Calculated properties

crystal  symmetry  case  theory  remark  result
rutile tin dioxide  -  Nb–Ga defect pair (Nb_Sn–Ga_Sn), charge +1, spin 1/2, about Cs symmetry, nucleus: Nb with 6 O at 1.86 to 2.09 Å, part of the defect, 4.81 Å from the atom with the most spin  r²SCAN on HSE06 geometries  transition-metal guests' couplings missed their lab check; in a test radical the isotropic part was over 25% off the all-electron value  ⁹³Nb isotropic hyperfine coupling constant -0.75 MHz; dipolar ⁹³Nb hyperfine coupling T (A∥ = A_iso + 2T) 0.13 MHz
amorphous 2:3:1 indium-gallium-zinc oxide  -  Zn atom (neighbours O at 1.97, 2.01, 2.02 and 2.24 Å; nearest metal Ga at 2.97 Å; 2.05 Å from the defect) at an O vacancy holding one H (charge 0; as H on metal; the missing O was bonded to 1 In, 2 Ga and 1 Zn; nearest metals Ga at 1.9 Å, Zn at 2.1 Å, Ga at 2.5 Å, In at 2.7 Å and Ga at 3.3 Å)  r2SCAN meta-GGA  a learned potential made the glass; it may ionize in a larger cell; this form is never the stable one in HSE06  Ns↑ − Ns↓ in the atom's PAW sphere 0.033 electrons; α minus β p-electron population in the atom's PAW sphere 0.024 electrons; d spin density integrated over the atom's PAW sphere 0.005 electrons
monoclinic HfO2  P21/c  Lu on Hf's site next to Ti on Hf's site, charge +2, spin 3/2, about C1 symmetry, nucleus: O with 2 Hf at 2.17 to 2.19 Å, 1 Ti at 2.21 Å and 2 O at 2.47 to 2.48 Å, 2.47 Å from the atom with the most spin  HSE06 hybrid DFT  -  isotropic hyperfine interaction with the oxygen-17 nucleus -15.3 MHz; uniaxial hyperfine constant b of the oxygen-17 nucleus (A∥ = a + 2b) -39.8 MHz; electric quadrupole interaction constant eQV_zz/h of O-17 -13.6 MHz; quadrupole asymmetry parameter 0.08; spin density integrated over the atom's Voronoi cell 0.801 electrons; Ns↑ − Ns↓ in the atom's PAW sphere 0.012 electrons
second transition state (TS2) of Si–Ge bond oxidation by the HO2⁻ anion in water, Si(OH)3–Ge(GeH3)3 SiGe model cluster  -  3 further explicit waters, etchant at 1 mol/L, multistep oxidation; at this point: Ge-O forms, Si-Ge breaks, O-O breaks and H transfer  B3LYP-D4/C-PCM  -  Si–Ge_LG distance (LG: leaving group) 2.630 Å; imaginary-mode frequency νi (magnitude) 308 cm-1
near-interfacial H_i defect in an a-Y2O3/a-SiO2 stack  -  3.7 Å into the amorphous Y2O3 from interface 1, bonded to 1 O at charge +1, bonded to 3 Y at charge -1  TASK  one site in one model; includes a wider rearrangement of the stack; its depth differs with its charge; the same calculation in HSE06 missed its lab check  (+1/-1) charge transition level above the VBM of amorphous Y2O3 2.37 eV
diffusion of the interstitial B along the coincidence interface of Al3Sc(111) with Ti-terminated TiN(111)  -  matched at 1:4 surface cells, rotated by 0°, TiN strained by -3.4% and -3.4%  RPBE  the same calculation in r2SCAN missed its lab check; an idealized interface  E_seg relative to the same defect in bulk Al3Sc (negative = bound) -0.41 eV
Zn_S in free-standing monolayer 2H-MoS2  -  -  rev-vdW-DF2  -  stable charge state at midgap Fermi level 0.00 e
WSi2  I4/mmm  H migration by the interstitial mechanism, no tunneling, in the fastest direction, within the (001) plane  r²SCAN+rVV10 + harmonic transition-state theory on rescaled r²SCAN geometries and vibrations  not checked against measurements  log₁₀[D(100 °C)/(m² s⁻¹)] -10.7; log₁₀[D(400 °C)/(m² s⁻¹)] -8.6; log₁₀[D(800 °C)/(m² s⁻¹)] -7.7; activation energy for diffusion from the Arrhenius slope at 400 °C 0.35 eV; log10 of the diffusion pre-exponential factor D0 (m²/s) at 400 °C -6.0
InGaZnO4  P2/m  W on In's site next to interstitial O, with its cations ordered, on the In site with 6 O neighbours at a mean 2.19 Å, net spin 0 μB at charge +3 and 1 μB at charge +2, in a metastable form at charge +2  HSE06 hybrid DFT  one charge is never the lowest (negative U); such barriers missed their lab check, and real ones can be far lower  classical electron-capture energy barrier from the crossing of the configuration-coordinate curves, initial charge +3 0.01 eV; Marcus barrier for conduction-band electron capture by the +3 charge state 0.00 eV; ΔEb for hole capture, q = +2 (classical, from potential energy curves along the configuration coordinate) 0.56 eV; hole capture barrier from Marcus theory (initial charge state +2) 0.37 eV
amorphous 2:2:1 indium-gallium-zinc oxide  -  O atom (neighbours Ga at 1.95 Å (which has 5 O), Ga at 2.01 Å (5 O), In at 2.18 Å (6 O), In at 2.42 Å (5 O)), defect-free, quenched sample 5, 1 eV broadening, energy scale calibrated to ZnO's measured peak  r²SCAN with half a core hole  such values missed their lab check; a learned potential made the glass  E_onset (O K-edge, σ = 0.25 Mb) 532.01 eV; centre of gravity of the oxygen K-edge X-ray absorption spectrum over 528–548 eV 538.77 eV; O K-edge XAS peak position (1st of 2 peaks) 533.9 eV; energy position of oxygen K-edge XANES peak 2 of 2 540.3 eV
amorphous In-Zn-O with In:Zn = 2:1  -  O atom (bonded to 3 In and 1 Zn; 3.27 Å from the defect) at an O vacancy holding one H (charge -1; as H on metal; the missing O was bonded to 4 In; nearest metals In at 2.0 Å, In at 2.2 Å, In at 2.3 Å, In at 2.6 Å and Zn at 3.5 Å)  r2SCAN meta-GGA  not checked against measurements; a learned potential made the glass; it may ionize in a larger cell; metals trap two of the electrons, and in HSE06 such forms are almost never as stable as charge +1; without the cell's charged background, about 0.2 eV higher per unit of positive charge; with the core hole its sign may differ  O 1s BE shift (initial state only) vs. mean O BE of the defect-free film -0.43 eV; O 1s binding energy shift in the initial-state approximation, relative to the same atom without the defect -0.05 eV
diniobium nitride  P-31m  Zn dissolved, rich limits set by the pure elements or spontaneous vacancies, ignoring other compounds  RPBE on r²SCAN geometries  not checked against measurements  equilibrium Ea for interstitial diffusion from the ground-state site, Nb-rich 3.87 eV; equilibrium Ea for interstitial diffusion from the ground-state site, N-rich 5.09 eV